Simulation summary

PBEsol on HSE06 geometries predicts that the B_Al defect in aluminum nitride (charge +1, spin 1/2, about Cs symmetry, nucleus: Al with 4 N at 1.88 to 1.90 Å, 4.62 Å from the atom with the most spin, mean of 2 alike) (remark: the isotropic part lacks core polarization) has a ²⁷Al Fermi contact coupling A_iso of 3.50 MHz and a ²⁷Al anisotropic hyperfine constant b (A∥ = a + 2b) of 1.39 MHz. DD-PBE0 on HSE06 geometries gives a vacancy of Al next to interstitial H in α-Al2O3 [R-3c] (charge 0, spin 1, about C1 symmetry, nucleus: Al with 6 O at 1.82 to 1.99 Å, 4.91 Å from the atom with the most spin) (remark: the ground state is unsure; the isotropic part lacks core polarization) a ²⁷Al Fermi contact coupling A_iso of -11.4 MHz and a ²⁷Al anisotropic hyperfine constant b (A∥ = a + 2b) of 0.66 MHz. PBEsol on HSE06 geometries gives the Al_Ga-O_i complex in beta-gallium(III) oxide [C2/m] (charge -1, spin 1/2, on the Ga site with 6 O at a mean 2.00 Å, about C1 symmetry, nucleus: Al with 6 O at 1.81 to 2.02 Å, part of the defect, 3.47 Å from the atom with the most spin) (remark: this charge is never the stable one; the isotropic part lacks core polarization) a ²⁷Al Fermi contact coupling A_iso of -2.45 MHz and a ²⁷Al anisotropic hyperfine constant b (A∥ = a + 2b) of 1.06 MHz.